Computed values

MoPt6Ni5 (Cmmm)
functional: BEEF-vdW
electronic density of states near the Fermi level (within about 0.4 eV): 1.200 states/eV per atom
spin polarization near the Fermi level: -25.23 %
maximum spin magnetic moment on a single atom: 0.533 Bohr magnetons

monoclinic ZrFe₅Ga₇ (#5), neutral Vac_Ga center (next to 6 Fe, 7 Ga and 1 Zr), supercell of 26 atoms
functional: r²SCAN
electronic density of states near the Fermi level (within about 0.4 eV): 0.474 states/eV per atom
spin polarization near the Fermi level: -22.57 %
total magnetic moment per cell: 21.06 Bohr magnetons
maximum spin magnetic moment on a single atom: 2.687 Bohr magnetons

TaSnSSe3 (P3m1), Cl substituting for S, 1 in 4
functional: LDA
remark: doubtful: the average over energy may be far from the value at the Fermi level itself, and can even change the other way
electronic density of states near the Fermi level (within about 0.4 eV): 0.328 states/eV per atom

D019 Ti3In (P63/mmc), Pb substituting for Ti, 1 in 18
functional: r²SCAN
remark: doubtful: the average over energy may be far from the value at the Fermi level itself, and can even change the other way
electronic density of states near the Fermi level (within about 0.4 eV): 1.109 states/eV per atom

cubic V₆RhGa (#200), Au_Rh center, 1 in every 4 substituted
functional: LDA
electronic density of states near the Fermi level (within about 0.4 eV): 1.208 states/eV per atom

hexagonal Y₆NiIn₂ (#189)
functional: HSE06
electronic density of states near the Fermi level (within about 0.4 eV): 0.955 states/eV per atom

tetragonal MgY₂CoC (#123), Pd_Co center, 1 in every 6 substituted
functional: HSE06
electronic density of states near the Fermi level (within about 0.4 eV): 0.453 states/eV per atom

CaScCu2Ga2 (P-3m1)
functional: HISS
electronic density of states near the Fermi level (within about 0.4 eV): 0.336 states/eV per atom